Simulation summary

compound  symmetry  case  method  remark  result
DyAl  Pm-3m, cubic  (110) facet, 10.1 Å thick film  PBEsol+U  -  theoretical electronic band gap 0.0 eV
K2Li2SSe  P4mm, tetragonal  neutral S on the Se site, 24-atom simulation cell, with respect to the elemental phases  AM05  doubtful: it includes the strain energy of another functional's geometry  E_form 0.0 eV
CsAu2P  Cmcm  (010) surface, 14.4 Å film  DFT-PBEsol  -  CBM depth below vacuum 2.4 eV
GaAl4PAs4  Imm2, orthorhombic  -  DFT-PBEsol  without LO-TO splitting  maximum zone-center phonon frequency (no LO-TO splitting) 423 cm-1
Pb4SnS4Se  Cm  (010) surface, 8.4 Å film  HSE03  -  ionisation energy 4.8 eV
Cs2CeCl6 (cesium hexachlorocerate(IV))  P-3m1, trigonal  (0001) facet, 12.0 Å thick film  DFT-PBEsol  -  CBM depth below vacuum 5.1 eV
HfSnSSe3  P2/m, monoclinic  Sb at the Sn position (next to 2 S and 4 Se), 1/4 substitution  r2SCAN+D3(BJ)  -  ΔE_sub 0.5 eV
RbLi2YCl6  R-3, rhombohedral  -  hybrid DFT (HSE06)  doubtful  effective mass of electrons 2.07 m_e
ScAgGa  P6_3/mmc, hexagonal  Hf at the Sc position, 1/12 substitution  DFT-PBEsol  -  ΔE_sub 0.6 eV
La2PdAl2  C2/m, monoclinic  -  DFT (r2SCAN)  -  shortest interatomic distance d_min 2.570 angstrom
WMoGe2Si2  Amm2, orthorhombic  (010) facet, 9.2 Å thick film  DFT (r2SCAN)  doubtful  density of electronic states g(E) within roughly 0.2 eV on either side of the Fermi level 0.426 states/eV per atom
Hf4C2SbAs  P-6m2, hexagonal  -  DFT-PBEsol  -  density of electronic states g(E) within roughly 0.4 eV on either side of the Fermi level 0.414 states/eV per atom